Simulation summary

Crystal & Symmetry & Method & Result \\
\hline
FeInAlF6 & C2, #5 & r2SCAN+U & stiffness coefficient c11 80.6 GPa; stiffness coefficient c12 51.8 GPa; stiffness coefficient c13 24.9 GPa; stiffness coefficient c22 87.1 GPa; stiffness coefficient c23 26.1 GPa; stiffness coefficient c33 43.1 GPa \\
MgPd4Au3 & I4/mmm & r2SCAN & density of states at the Fermi energy including spin-orbit interaction 0.36 per eV per atom \\
RbK2AsBr6 & R3, #146 & r2SCAN+rVV10 & in-plane (ab) electron effective mass 1.9 m_0; electron effective mass along [001] 1.3 m_0 \\
Ag2HfTe3 & P21/m, #11 & r2SCAN+rVV10 & average partial charge on silver by Bader partitioning 0.00 e; average partial charge on hafnium by Bader partitioning 1.76 e; average partial charge on tellurium by Bader partitioning -0.59 e \\
La2Pd4Ge3P & P-4m2 & r2SCAN & ρλ product along the least favorable axis 30.2 ×10⁻¹⁶ Ω m² \\
La2Cu4Zn3In & P-4m2, #115 & r2SCAN & La 5d PDOS per atom integrated over occupied states 2.5; E_F-referenced center of mass of the occupied La 5d partial DOS -2.20 eV; La 4f PDOS per atom integrated over occupied states 0.2; E_F-referenced center of mass of the occupied La 4f partial DOS -1.63 eV; Cu 3d PDOS per atom integrated over occupied states 9.7; E_F-referenced center of mass of the occupied Cu 3d partial DOS -3.14 eV \\
BaPbOS & Pca21, #29 & r2SCAN+rVV10 & enthalpy of formation -1.8 eV per atom \\
RhPt2 & Immm & r2SCAN & magnetic moment at the Rh site 1.15 μ_B; magnetic moment at the Pt site 0.47 μ_B \\